Formula  Functional  Remark  Barrier to pass through the sheet from its physisorption well [eV]
one Ar atom on free-standing graphene with a four-atom hole (one C and its three neighbours)  rev-vdW-DF2 on r2SCAN+rVV10 geometries  r2SCAN+rVV10 missed its lab check on the few such cases measured; assumes that the spin changes freely; partly strain, at r2SCAN+rVV10's lattice constant  5.17
one H2 molecule on free-standing pristine monolayer 1H-MoS2  rev-vdW-DF2 on r2SCAN+rVV10 geometries  r2SCAN+rVV10 missed its lab check on the few such cases measured; assumes that the spin changes freely; the gas bonds to the opening on its way, and may stay there; the molecule splits and forms again on the way; partly strain, at r2SCAN+rVV10's lattice constant  4.41